Simulation summary

Compound & Symmetry & Theory & Formation energy [eV per atom] \\
\hline
ordered In$_{0.2}$Ga$_{0.2}$Al$_{0.6}$P & Imm2, #44 & PET-MAD-S 1.6 (machine-learned potential) & -0.6 \\